Formula	Space group	Method	CIELAB lightness	Colour parameter a*	Yellowness (b*)	C*
Hf₃ZrAs₄	P3m1	r²SCAN	75	2	12	12